Calculated properties

## Hf$_{2}$Fe$_{2}$Al in Immm
DFT (r2SCAN) results
mean Bader basin volume (Hf): 15.3 Å³
mean Bader basin volume (Fe): 19.6 Å³
mean Bader basin volume (Al): 11.6 Å³

## Hf$_{3}$Ni$_{4}$Sb$_{4}$ in I$\bar{4}$2m
DFT (r2SCAN) results
mean Bader basin volume (Hf): 14.4 Å³
mean Bader basin volume (Ni): 16.2 Å³
mean Bader basin volume (Sb): 27.4 Å³

## RaMg$_{2}$H$_{6}$ in P4/mmm
DFT (r2SCAN) results
mean Bader basin volume (Ra): 26.9 Å³
mean Bader basin volume (Mg): 6.5 Å³
mean Bader basin volume (H): 14.3 Å³

## La$_{5}$Ru$_{3}$Zn$_{2}$ in I2$_{1}$3
DFT (r2SCAN) results
mean Bader basin volume (La): 24.1 Å³
mean Bader basin volume (Ru): 26.7 Å³
mean Bader basin volume (Zn): 19.5 Å³